First-principles data

Q: What does DFT-PBEsol give for the PtTe(10-10) surface in P63/mmc (11.0 Å slab)?
A: The WF is 4.66 eV.